Computed values

| Compound | Case | Method | Remark | 8 eV total electron ionisation (EI) cross-section [Å²] | 10 eV total electron ionisation (EI) cross-section [Å²] | 12 eV total electron ionisation (EI) cross-section [Å²] | 15 eV total electron ionisation (EI) cross-section [Å²] | 20 eV total electron ionisation (EI) cross-section [Å²] | 30 eV total electron ionisation (EI) cross-section [Å²] |
|---|---|---|---|---|---|---|---|---|---|
| gaseous Ru(CO)4(PMe3) | name: tetracarbonyl(trimethylphosphine)ruthenium | binary-encounter-Bethe (BEB) theory on G0W0 levels//ωB97X-D3(BJ) | not checked against measurements | 0.122 | 0.972 | 2.21 | 4.36 | 10.8 | 20.6 |
| gaseous Pd(allyl) | name: (allyl)palladium | binary-encounter-Bethe (BEB) theory on G0W0 levels//ωB97X-D3(BJ) | not checked against measurements | 0.251 | 1.16 | 2.45 | 4.59 | 8.00 | 12.5 |